First-principles data

PBEsol ΔSCF on r2SCAN+rVV10 geometries gives a surface Mg atom (bonded to 5 O, and to Cl of the adsorbate; 0.1 Å above the adsorbate-free surface's top heavy atom; one of 4 alike) beside intact adsorbed TiCl4 on bare MgO(100) (coverage 0.71 per nm²) (remark: its lab check passed, but had no case like this; a bond of the surface opens) a binding energy offset of the magnesium 2p3/2 photoemission peak from the substrate's own peak of 0.85 eV.